{"formula": "Hf-Zr-In compound Hf3ZrIn3", "sg": "P6_3/m", "xc": "MACE-MPA-0 (machine-learned potential)", "lowest optical phonon at the zone centre (negative if imaginary) [cm⁻¹]": 48.74}
{"formula": "Zr2VTe4 (zirconium vanadium telluride)", "sg": "C2/m", "xc": "PET-OMat-S (machine-learned potential)", "lowest optical phonon at the zone centre (negative if imaginary) [cm⁻¹]": 51.61}
{"formula": "Ti-Nb-Zn compound Ti4Nb4Zn", "sg": "I4/mmm", "xc": "DFT-PBEsol", "lowest optical phonon at the zone centre (negative if imaginary) [cm⁻¹]": 98.66}
{"formula": "ordered Ta0.2Nb0.8Mo", "sg": "P4/mmm", "xc": "DFT-PBEsol", "lowest optical phonon at the zone centre (negative if imaginary) [cm⁻¹]": 49.58}
{"formula": "Zr2Co2Au", "sg": "P4/mbm", "xc": "EAM (force field)", "remark": "doubtful: it relaxed to a cell whose proportions differ from the given one's by over 8%", "lowest optical phonon at the zone centre (negative if imaginary) [cm⁻¹]": 57.20}
{"formula": "La2C2O", "sg": "C2/c", "xc": "SevenNet-l3i5 (machine-learned potential)", "lowest optical phonon at the zone centre (negative if imaginary) [cm⁻¹]": 77.32}
{"formula": "AuIn4Sb (gold indium antimonide)", "sg": "R-3m", "xc": "DFT-PBEsol", "lowest optical phonon at the zone centre (negative if imaginary) [cm⁻¹]": 26.43}
{"formula": "YInSe3 (yttrium indium selenide)", "sg": "R3m", "xc": "PET-MAD-S 1.6+D3(BJ) (machine-learned potential)", "lowest optical phonon at the zone centre (negative if imaginary) [cm⁻¹]": 31.21}
{"formula": "TaCo2NiSi5 (tantalum cobalt nickel silicide)", "sg": "P3m1", "xc": "DFT-PBEsol", "lowest optical phonon at the zone centre (negative if imaginary) [cm⁻¹]": 83.67}
{"formula": "Nb5Pt4Cu", "sg": "P4/mmm", "xc": "SevenNet-0 (machine-learned potential)", "remark": "doubtful: it relaxed to a cell whose proportions differ from the given one's by over 8%", "lowest optical phonon at the zone centre (negative if imaginary) [cm⁻¹]": 37.55}
{"formula": "YNi2Sb2 (yttrium nickel antimonide)", "sg": "P4/nmm", "xc": "MACE-MPA-0 (machine-learned potential)", "lowest optical phonon at the zone centre (negative if imaginary) [cm⁻¹]": -57.13}
{"formula": "Zr-Cu-Ga compound ZrCuGa", "sg": "F-43m", "xc": "DFT-PBEsol", "lowest optical phonon at the zone centre (negative if imaginary) [cm⁻¹]": 196.2}